Simulation summary

Arsenic-site lanthanum (LaAs) in monoclinic As₂Se₃ [P2₁/c] (Wyckoff position 4e, coordinated by 3 Se at 2.42 Å on average) was studied in DFT-HSE06 (remark: this charge state isn't settled), where its distance from the La atom to its nearest neighbour, Se (charge +2) equals 2.91 Å, its displacement of the La atom from the lattice site (charge +2) equals 1.22 Å, its distance from the La atom to its nearest neighbour, Se (charge 0) equals 2.89 Å, its displacement of the La atom from the lattice site (charge 0) equals 0.83 Å, its distance from the La atom to its nearest neighbour, Se (charge -2) equals 2.94 Å and its displacement of the La atom from the lattice site (charge -2) equals 0.81 Å. The reaction O-H* + MoO2Cl2 → O-MoO2Cl* + HCl at a full inhibitor layer of (diethylamino)trimethylsilane (bound by SiMe3(NEt2) + H* → SiC3H9* + C4H11N; 2.8 per nm²), less one molecule per cell, on amorphous SiO2 with 4.1 OH per nm² (1.45 nm² cell, gas at 10 Pa) was studied in transition-state theory on r²SCAN+rVV10 (remark: not checked against measurements; one patch of a glass that a learned potential made; the slab has a lower form; with estimated vibrations), where its log10 of the net rate per site in s⁻¹, ignoring competing reactions (250 °C) equals -2.1, its log10 of the net rate per site in s⁻¹, ignoring competing reactions (400 °C) equals -1.7 and its log10 of the net rate per site in s⁻¹, ignoring competing reactions (550 °C) equals -1.4.